DFT results

When tetragonal iron mononitride in I4/mmm is calculated with r2SCAN, the net magnetization is 0.00 μB/atom.